triclinic Zr4ZnCdS (#2) by MACE-MPA-0 (machine-learned potential) -> bulk modulus 93 GPa
orthorhombic LaPt2P (#65) by MACE-MPA-0 (machine-learned potential) -> bulk modulus 129 GPa
rhombohedral GaBPAs (#160) by optB88-vdW -> bulk modulus 90 GPa
tetragonal LiPtPd2 (#123) by PET-OMat-S (machine-learned potential) -> bulk modulus 149 GPa
monoclinic Ca5In (#12) by DFT-HSE06 -> bulk modulus 20 GPa
cubic LiNbOsSn (#216) by DFT-r2SCAN -> bulk modulus 178 GPa
tetragonal LaVMnP2 (#119) by DFT-r2SCAN (remark: doubtful) -> bulk modulus 88 GPa
Pb2SnS3 (Immm), started as Immm by DFT (LDA) -> bulk modulus 65 GPa
cubic MgMnRhPt (#216) by HSEsol -> bulk modulus 159 GPa
orthorhombic Sn3Ge4Si3 (#44) by SevenNet-0 (machine-learned potential) -> bulk modulus 53 GPa
rhombohedral Hf2In2C (#166) by PET-MAD-S 1.6 (machine-learned potential) -> bulk modulus 97 GPa
KAgC2 (P42/mmc) by DFT-PBEsol -> bulk modulus 29 GPa
triclinic C12H8N2Te4 (#2) by rVV10 -> bulk modulus 22 GPa
V5CoGe2 (P-4m2) by MACE-MPA-0 (machine-learned potential) -> bulk modulus 178 GPa
PdAu2In6 (C2/m), C2/m order by PET-OMat-S (machine-learned potential) -> bulk modulus 58 GPa
triclinic SnPTe3 (#2) by PET-OMAD-S (machine-learned potential) -> bulk modulus 26 GPa
tetragonal Rb2CaMgSb2 (#115) by PET-MAD-S 1.6 (machine-learned potential) -> bulk modulus 21 GPa
monoclinic CaZrP2O8 (#12) by SevenNet-0 (machine-learned potential) -> bulk modulus 58 GPa
tetragonal TiW4 (#87) by DFT-PBEsol -> bulk modulus 273 GPa
orthorhombic Co2AuAl4 (#44) by DFT-r2SCAN -> bulk modulus 147 GPa
HfTi2NiSi4 (Pm) by MACE-MPA-0 (machine-learned potential) -> bulk modulus 153 GPa
hexagonal Sc4GaC2Pb (#187) by DFT-r2SCAN -> bulk modulus 95 GPa
BAl4P4As (I-4) by DFT-r2SCAN -> bulk modulus 98 GPa
orthorhombic Hf4C3Se (#65) by DFT-r2SCAN -> bulk modulus 210 GPa